Calculated properties

wurtzite gallium(III) nitride, complex of a missing gallium atom and a substitutional oxygen impurity at the nitrogen site, charge -2, atom: Ga with 1 O at 1.90 Å and 3 N at 1.92 to 1.95 Å, 1.9 Å from the defect by PBEsol ΔSCF on r2SCAN geometries (remark: such values missed their lab check, which had only other elements) => ΔE_B(Ga 2p) relative to the perfect crystal -0.37 eV
amorphous Ga2O3, Ga atom (with a share of the trapped electrons; neighbours O at 1.88, 1.96, 1.97 and 2.18 Å; nearest metal Ga at 2.41 Å; 3.43 Å from the defect) at interstitial H (charge -1; as a hydroxyl; nearest metals Ga at 2.2 Å, Ga at 2.7 Å, Ga at 3.0 Å, Ga at 3.2 Å and Ga at 3.3 Å) by HSE06 ΔSCF on r2SCAN geometries (remark: not checked against measurements; a learned potential made the glass; metals trap two of the electrons, and in HSE06 such forms are almost never as stable as charge +1; includes a lasting rearrangement of the glass; without the cell's charged background, about 0.2 eV higher per unit of positive charge) => Ga 2p binding energy relative to the average for gallium in the defect-free film -0.90 eV